Mg3In2Se6 (space group No. 166), temperature: 300; r2SCAN+rVV10; isotope-pure κph at T = 300 K, averaged over directions (BTE, r2SCAN) 3.27 W/(m K); four-phonon scattering rate of heat-carrying phonons normalized to their total rate at 300 K (Boltzmann equation, r2SCAN functional) 14.5 %; κ-weighted median phonon MFP (r2SCAN, BTE, 300 K) 27.3 nm
ikunolite (Bi4S3) (space group R-3m); r2SCAN+D4 (remark: without scattering by electrons; metallic, and in good metals electrons carry most of the heat; the lattice part leaves out scattering by electrons, so may be too high); isotope-pure κph at T = 300 K, averaged over directions (BTE, r2SCAN) 1.48 W/(m K); largest principal value of the lattice thermal conductivity tensor at 300 K from r²SCAN with van der Waals interactions 2.0 W/(m K)